{"formula": "tetragonal Ti₂LaNaO₆", "sg": "No. 123", "xc": "DFT (PBE)", "lowest optical phonon frequency at Γ (imaginary shown as negative) [cm^-1]": -68.27}
{"formula": "CuSbOS", "sg": "R3m", "case": "at 4 GPa", "xc": "SevenNet-0 (machine-learned potential)", "lowest optical phonon frequency at Γ (imaginary shown as negative) [cm^-1]": 54.56}
{"formula": "monoclinic Al₃InZn₂O₈", "sg": "No. 8", "xc": "SevenNet-0 (machine-learned potential)", "lowest optical phonon frequency at Γ (imaginary shown as negative) [cm^-1]": 94.21}
{"formula": "rhombohedral SnC₄", "sg": "No. 160", "xc": "PET-OMat-S (machine-learned potential)", "lowest optical phonon frequency at Γ (imaginary shown as negative) [cm^-1]": 43.54}
{"formula": "Mn6RuPtC2", "sg": "P4/mmm", "xc": "SevenNet-l3i5 (machine-learned potential)", "lowest optical phonon frequency at Γ (imaginary shown as negative) [cm^-1]": 76.32}
{"formula": "cubic ZnS", "case": "+2% uniaxial strain along [111]", "xc": "PET-MAD-S 1.6 (machine-learned potential)", "lowest optical phonon frequency at Γ (imaginary shown as negative) [cm^-1]": 268.0}
{"formula": "rutile CoF₂", "case": "-0.8% biaxial strain in the (001) plane", "xc": "DFT (PBEsol)", "remark": "doubtful", "lowest optical phonon frequency at Γ (imaginary shown as negative) [cm^-1]": 70.80}
{"formula": "AgPd2Sn", "sg": "F-43m", "xc": "MACE-MPA-0 (machine-learned potential)", "lowest optical phonon frequency at Γ (imaginary shown as negative) [cm^-1]": 108.1}
{"formula": "Al3As2Sb", "sg": "P3m1", "xc": "DFT (r2SCAN)", "lowest optical phonon frequency at Γ (imaginary shown as negative) [cm^-1]": 57.39}
{"formula": "gamma AlTi", "case": "-1.2% biaxial strain in the (100) plane", "xc": "MACE-MPA-0 (machine-learned potential)", "lowest optical phonon frequency at Γ (imaginary shown as negative) [cm^-1]": 237.5}
{"formula": "cubic SnAg₂Au", "sg": "No. 225", "case": "on the lattice of LiAg2Sn", "xc": "DFT (PBE)", "lowest optical phonon frequency at Γ (imaginary shown as negative) [cm^-1]": 93.36}
{"formula": "NbNiSi", "sg": "F-43m", "xc": "DFT (PBE)", "lowest optical phonon frequency at Γ (imaginary shown as negative) [cm^-1]": 251.0}